First-principles data

According to r2SCAN, the (210) surface of orthorhombic MgSiN2 (Pna21) has a surface energy γ of 2.25 J/m².